Simulation summary

| crystal | symmetry | system | theory | isotropic hyperfine interaction with the oxygen-17 nucleus [MHz] | ¹⁷O dipolar hyperfine coupling T (A∥ = a_iso + 2T) [MHz] | ¹⁷O quadrupole coupling constant [MHz] | net spin within the atom's Voronoi cell [electrons] |
|---|---|---|---|---|---|---|---|
| θ-alumina | #12 | Hf–H complex (Hf(Al)–H(i)), charge -1, spin 1/2, on the Al site with 6 O at a mean 1.93 Å, about Cs symmetry, nucleus: O with 3 Al at 1.86 to 1.94 Å and 1 Hf at 2.10 Å, 2.1 Å from the atom with the most spin | DD-PBE0 on HSE06 geometries | -54.3 | -11.7 | 1.71 | 0.092 |
| monoclinic ZrO2 | P21/c | Tc on Zr's site, charge +2, spin 1/2, about C1 symmetry, nucleus: O with 1 Tc at 1.86 Å and 2 Zr at 2.26 to 2.29 Å, 1.86 Å from the atom with the most spin | DD-PBE0 on HSE06 geometries | -3.26 | -13.3 | -5.04 | 0.061 |